## CrRh4IrGa2 (space group P4/mmm)
DFT (r2SCAN) results
max. atomic-sphere spin moment m_s: 2.50 μ_B

## Pd2AuGa8 (space group C2/m)
DFT (r2SCAN) results
Pd 4d partial density of states at the Fermi level per eV per Pd atom: 0.12
Au 5d partial density of states at the Fermi level per eV per Au atom: 0.062
Ga 4s partial density of states at the Fermi level per eV per Ga atom: 0.062
Ga 4p partial density of states at the Fermi level per eV per Ga atom: 0.13

## CsBaVO4 (space group Pnma)
DFT (r2SCAN) results
minimum vanadium–oxygen bond distance d_min: 1.70 Å
minimum barium–oxygen bond distance d_min: 2.74 Å
minimum cesium–oxygen bond distance d_min: 2.96 Å

## ikunolite (Bi4S3)
r2SCAN+rVV10 results
mean imaginary part of the interband dielectric function from 800 to 2500 nm: 16

## Sr2MgPt3As4 (space group P-4m2)
DFT (r2SCAN) results
density of states at the Fermi energy: 0.24 per eV per atom

## Sc5Mg2Pt2In (space group P4/mbm)
DFT (r2SCAN) results
main component V_zz of the EFG tensor at Mg: 0.57 ×10²¹ V/m²
η_Q(Mg): 0.44
Mg quadrupolar coupling constant C_Q (absolute value): 2.76 MHz
highest zero-field quadrupole resonance frequency of the Mg nuclei: 0.800 MHz
main component V_zz of the EFG tensor at In: 6.99 ×10²¹ V/m²
η_Q(In): 0.00

## Cs2KSn2Cl7 (space group I4/mmm), 119Sn Mössbauer spectrum
r2SCAN+rVV10 results
Sn isomer shift relative to CaSnO3 or SnO2: 4.23 mm/s
QS(Sn): 0.06 mm/s
main component V_zz of the EFG tensor at Sn: -0.74 ×10²¹ V/m²
η_Q(Sn): 0.00

## NaTl2VBr6 (space group R-3)
r2SCAN+U+rVV10 results
magnetic moment on the vanadium atom: 1.84 μ_B

## Zr2IrPt (space group Amm2)
DFT (r2SCAN) results
Bader volume averaged over Zr sites: 13.2 Å³
Bader volume averaged over Ir sites: 24.5 Å³
Bader volume averaged over Pt sites: 24.1 Å³

## Mg6In12Sn (space group R-3m)
DFT (r2SCAN) results
main component V_zz of the EFG tensor at Mg: -0.64 ×10²¹ V/m²
η_Q(Mg): 0.19
Mg quadrupolar coupling constant C_Q (absolute value): 3.10 MHz
highest zero-field quadrupole resonance frequency of the Mg nuclei: 0.923 MHz
main component V_zz of the EFG tensor at Sn: -11.7 ×10²¹ V/m²
η_Q(Sn): 0.00

## Ca3Ni3(AsO4)4 (space group P2_1/c)
r2SCAN+U results
hole effective mass m_h* at 12° from the (001) normal: 20 m_e
b-axis hole effective mass: 22 m_e

## RaZnO2 (space group P3121)
hybrid DFT (HSE06) results
theoretical band gap: 3.4 eV

## C16H10AgF6N4O2Sb (space group P-1)
r2SCAN+rVV10 results
electron occupation of the 1s subshell per hydrogen atom: 0.6
VBM-referenced center of mass of the occupied H 1s partial DOS: -5.95 eV
electron occupation of the 2p subshell per fluorine atom: 5.6
VBM-referenced center of mass of the occupied F 2p partial DOS: -4.45 eV

## copper indium disulfide (CuInS2) (space group R3m)
DFT (r2SCAN) results
theoretical band gap: 0.0 eV
observed: CuInS2 (phase not stated): band gap = 1.45 eV (photocathode material)

## ZnNi2O4 (space group Cm)
r2SCAN+U results
V/N: 10 Å3/atom

## C5H9ErN2O8 (space group C222_1)
r2SCAN+rVV10 results
elastic constant C44: 17.6 GPa
elastic constant C55: 19.8 GPa
elastic constant C66: 11.0 GPa

## CaU2O7 (space group R-3m)
DFT (r2SCAN) results
electron occupation of the 6d subshell per uranium atom: 1.5
VBM-referenced center of mass of the occupied U 6d partial DOS: -3.47 eV
electron occupation of the 5f subshell per uranium atom: 2.4
VBM-referenced center of mass of the occupied U 5f partial DOS: -1.74 eV
electron occupation of the 2p subshell per oxygen atom: 4.6
VBM-referenced center of mass of the occupied O 2p partial DOS: -2.08 eV

## Sr3Zn4Ge4 (space group Immm)
DFT (r2SCAN) results
volume-normalised absorption cross-section of a small spherical particle in water over 400–700 nm: 9.7 μm²/μm³
volume-normalised absorption cross-section of a small spherical particle in water over 700–1350 nm: 3.5 μm²/μm³

## ScMnSi (space group P4/nmm)
DFT (r2SCAN) results
Mn quadrupolar coupling constant C_Q (absolute value): 8.40 MHz
highest zero-field quadrupole resonance frequency of the Mn nuclei: 2.52 MHz
main component V_zz of the EFG tensor at Si: 0.02 ×10²¹ V/m²

## AmZrF6 (space group Cmme)
hybrid DFT (HSE06) results
theoretical band gap: 2.1 eV

## KLiTmF5 (space group P2_1/c)
DFT (r2SCAN) results
remark: 4f levels left out
∂E_g/∂p: 118 meV/GPa
theoretical V(dE_g/dV): -7.00 eV
theoretical change in the smallest direct energy gap per unit volumetric strain: -6.47 eV
bulk modulus B: 59.4 GPa

## SrSe4Br6 (space group P-1)
r2SCAN+rVV10 results
energy separation ΔE to the next valence band: 0.05 eV

## La4RhSn (space group C2/c), Mössbauer hyperfine parameters of 119Sn
DFT (r2SCAN) results
Sn isomer shift relative to CaSnO3 or SnO2: 1.86 mm/s
QS(Sn): -0.37 mm/s
main component V_zz of the EFG tensor at Sn: 4.34 ×10²¹ V/m²
η_Q(Sn): 0.40

## NiTiTeO6 (space group P-31c)
r2SCAN+U results
max. atomic-sphere spin moment m_s: 1.76 μ_B
average spin splitting within 1 eV below the valence band maximum: 0.018 eV
splitting between spin-up and spin-down bands averaged over the bottom 1 eV of empty states: 0.009 eV
energy change from the most favourable altermagnetic order to the most favourable competing order: 0.9 meV per magnetic atom

## KAgCo2Cl6 (space group C2/c)
r2SCAN+U+rVV10 results
electron effective mass at 2° from c*: 22 m_e
conduction-band effective mass along b: 38 m_e
electron effective mass along a direction 2° from [100]: 40 m_e

## Sr3PdIrO6 (space group C2/c)
DFT (r2SCAN) results
V/N: 14 Å3/atom

## NbNiSn (space group P6_3/mmc)
DFT (r2SCAN) results
minimum nickel–tin bond distance d_min: 2.54 Å
d_NN(Nb–Nb): 2.91 Å

## YScCTe (space group P6_3mc)
DFT (r2SCAN) results
V/N: 20 Å3/atom

## Cs2NpI2Br4 (space group I4/mmm)
r2SCAN+rVV10 results
V/N: 40 Å3/atom

## Zr5Zn (space group Cmmm)
DFT (r2SCAN) results
density of states at the Fermi energy: 0.88 per eV per atom

## CoPtSbO6 (space group P-31c)
r2SCAN+U results
density of states at the Fermi energy: 0.34 per eV per atom

## AuGaTe2 (space group I-42d)
r2SCAN+rVV10 results
minimum gallium–tellurium bond distance d_min: 2.64 Å
minimum gold–tellurium bond distance d_min: 2.71 Å